First-principles data

Task: estimate the HSE result for Sr2Rh4CuSb3 (P-4m2).
Answer: near-Fermi-level density of states (DOS, window half-width ≈ 0.2 eV) 0.430 states/eV per atom

Q: What does r2SCAN+SOC give for Sc4SbTe4 (C2/m, monoclinic) (+2% uniaxial strain along [001], other dimensions held)?
A: The near-Fermi-level density of states (DOS, window half-width ≈ 0.2 eV) is 0.338 states/eV per atom.

Task: estimate the SOGGA result for Mo5Sn (Cmmm).
Answer: near-Fermi-level density of states (DOS, window half-width ≈ 0.2 eV) 0.898 states/eV per atom

Q: What does HSE give for YRh2GaGe (P4/nmm)?
A: The near-Fermi-level density of states (DOS, window half-width ≈ 0.2 eV) is 0.470 states/eV per atom.

Q: What does DFT-LDA give for TiWIr6 (P-6m2)?
A: The near-Fermi-level density of states (DOS, window half-width ≈ 0.2 eV) is 0.411 states/eV per atom.

Q: What does N12 give for Ru2RhAl4 (R-3m) (remark: doubtful: the cell isn't fully relaxed)?
A: The near-Fermi-level density of states (DOS, window half-width ≈ 0.2 eV) is 0.406 states/eV per atom.

Q: What does HSE give for IrCo4Al5 (P4/mmm, tetragonal)?
A: The near-Fermi-level density of states (DOS, window half-width ≈ 0.2 eV) is 0.224 states/eV per atom.

Task: estimate the r²SCAN result for VCo5Cu2 (I4/mmm, tetragonal) (remark: doubtful).
Answer: near-Fermi-level density of states (DOS, window half-width ≈ 0.2 eV) 0.668 states/eV per atom, spin polarization P close to the Fermi level -47.69 % and highest spin moment of any atom 1.646 Bohr magnetons

Task: estimate the rev-vdW-DF2 result for gray arsenic (R-3m, rhombohedral) (at 1 GPa).
Answer: near-Fermi-level density of states (DOS, window half-width ≈ 0.2 eV) 0.065 states/eV per atom

Task: estimate the GGA-PBEsol result for Tl2SbBi (P-4m2, tetragonal).
Answer: near-Fermi-level density of states (DOS, window half-width ≈ 0.2 eV) 0.197 states/eV per atom and mean Fermi velocity ⟨vF⟩ 5.711 10⁵ m/s

Task: estimate the OFR2 result for Ge2Al2S5 (P-3m1, trigonal).
Answer: near-Fermi-level density of states (DOS, window half-width ≈ 0.2 eV) 0.054 states/eV per atom

Task: estimate the GGA-PBEsol result for Ni2Cu7 (Immm, orthorhombic).
Answer: near-Fermi-level density of states (DOS, window half-width ≈ 0.2 eV) 0.707 states/eV per atom, polycrystalline shear modulus in the Voigt-Reuss-Hill approximation 66.81 GPa, VRH-averaged elastic modulus E 178.6 GPa, VRH Poisson's ratio 0.337, aggregate compressional wave velocity VP 5.380 km/s and transverse acoustic velocity vT in polycrystalline form 2.669 km/s